DFT results

According to PET-OMAD-S (machine-learned potential), CsScSe2 [R-3m] has a Hill shear modulus of 25.48 GPa, a Hill Young's modulus EH of 63.51 GPa, an elastic tensor component C11 of 71.90 GPa, an elastic tensor component C12 of 21.86 GPa, an elastic tensor component C13 of 25.01 GPa and an elastic tensor component C33 of 91.15 GPa.